First-principles data

β-Ga2O3 (C2/m) with Ce on 8.33% of the Ga sites (3.2×10²¹ cm⁻³), periodic array of neutral dopants, site beside 6 O, at the undoped r2SCAN lattice, no spin-orbit coupling by r2SCAN meta-GGA (remark: not checked against measurements; dopant states pin the Fermi level, so the carrier count is an estimate) → mean energy of the second-lowest majority-spin Ce f level in the conduction band (above the valence band edge) 5.37 eV, bottom of the second-lowest majority-spin Ce f level in the conduction band (above the valence band edge) 4.86 eV, top of the second-lowest majority-spin Ce f level in the conduction band (above the valence band edge) 5.76 eV, filling of the second-lowest majority-spin Ce f level in the conduction band 0.0 %, share on Ce of the second-lowest majority-spin Ce f level in the conduction band 92 %